DFT results

compound & symmetry & case & functional & share of Sb p in the states at a free layer's Fermi level [%] \\
\hline
rhombohedral La2SbI2 & R-3m & orbitals: I La Sb & r2SCAN+rVV10 & 3 \\